1. Ni3AuBi8 (R-3), (0001) surface, 3.7 Å thick film: WC work function 3.8 eV
2. Y2Sc3InN6 (Pm), neutral Sc vacancy (site 1 of 3), pure-element reservoirs, 24-atom supercell: optB86b-vdW (remark: doubtful: it includes the strain energy of another functional's geometry) formation energy 9.0 eV
3. Rh4PdPt3O8 (R-3m): DFT-PBEsol density of states within about 0.4 eV of the Fermi level 0.219 states/eV per atom, energy of mixing from RhPdO2 and RhPtO2 in the R-3m structure 0.864 meV/atom
4. Mo4Ge3Si5 (P4mm), substitutional Nb impurity at the Mo site (site 4 of 4), substitution level 1/16: DFT-PBEsol substitution energy -0.1 eV
5. Cu2CdGeTe4 (I-42m), Sc substituting for Cd, 1 in 4: DFT-r2SCAN substitution energy -1.1 eV
6. hollandite KCr4O8, neutral O vacancy (site 1 of 2), pure-element reservoirs, 26-atom supercell: DFT-PBEsol formation energy 4.3 eV
7. LiSnS2 (R-3m), (11-20) surface, 9.4 Å film: rVV10 (remark: doubtful: it includes the strain energy of another functional's geometry) surface energy 0.4 J/m²
8. Ca4AgAu2Bi (R-3m): PET-OMat-S (machine-learned potential) elastic Debye temperature 169.7 K
9. Ta4Al5 (I4/mmm), neutral Ta vacancy, 27-atom supercell, Ta-rich conditions: DFT-HSE06 (remark: doubtful: it includes the strain energy of another functional's geometry) formation energy 2.4 eV
10. molybdenum dioxide (Fm-3m), (110) surface, 8.7 Å thick film: MACE-MPA-0 (machine-learned potential) surface energy 1.2 J/m²
11. IrNi (I41/amd): MS-B86bl calculated band gap 0.0 eV
12. HfV2O6 (C2/m), (110) surface, 9.7 Å thick film: AM05 largest spin moment on one atom 0.990 μB